Computed values

At the r2SCAN level, Ag in an interstitial position in ordered inverse spinel zinc orthostannate in No. 91 (remark: the guest may have taken a host atom's site) shows a shortest Ag–O bond length, q = +4 of 2.01 Å.
According to HSE06, Ag in an interstitial position in cubic scandium oxide (remark: the guest may have taken a host atom's site) has a shortest Ag–O bond length, q = -1 of 2.21 Å.